Formula  Case  Method  Bond length from Ge to the ligand's alcohol O [Å]  Shortest bond length from Ge to hydroxide [Å]  Longest bond length from Ge to hydroxide [Å]
[Ge(C4H5O5)(OH)3] (solvent: water)  tetrahedral, singlet, ligand bound by 1 alcohol O, protonated at carboxyl O ×2; ligand, in any protonation state: L-malate  B3LYP-D4/C-PCM with no outer waters  1.792  1.774  1.782